Task: estimate the ωB97X-D3(BJ) result for the formation of [IrH(acac)Cl] from [Ir(acac)] and HCl by gas-phase oxidative addition (acac: acetylacetonate).
Answer: Ir Hirshfeld charge (first reactant) 0.05 e, reacting Cl-H bond distance in reactant 2 1.28 Å, Mayer bond order (MBO) of the reactive Cl–H bond in the second reactant 0.99 and Hirshfeld charge of the chlorine atom in the second reactant -0.13 e

Task: estimate the ωB97X-D3(BJ) result for the gas-phase oxygen transfer Ir(EtCp) + N2O → IrO(EtCp) + N2.
Answer: Ir Hirshfeld charge (first reactant) 0.04 e, reacting N-O bond distance in reactant 2 1.18 Å, Mayer bond order (MBO) of the reactive N–O bond in the second reactant 1.74 and partial atomic charge (Hirshfeld) on the reacting nitrogen of the second reactant 0.22 e